Simulation summary

NbMo intermetallic (space group Cmmm, No. 65) was studied in PET-OMAD-S (machine-learned potential), where its cell volume per atom equals 16.3 Å³/atom.

Within SevenNet-l3i5 (machine-learned potential), Mn2Fe2Co intermetallic (space group Cm, No. 8) (+3.6% biaxial strain in the (001) plane, other dimensions held) is found to have an E(ε) − E(0) of 46.27 meV/atom and a mean in-plane stress (negative in compression) of 17.06 GPa.

YCo4Ni2Ga6 intermetallic (space group Immm, No. 71) was studied in PBE, where its cell volume per atom equals 13.7 Å³/atom.

titanium molybdenum sulfide (TiMoS4) (space group P-6m2, No. 187) was studied in r2SCAN+D3(BJ) (remark: doubtful), where its density of states within about 0.2 eV of the Fermi energy equals 0.147 states/eV per atom.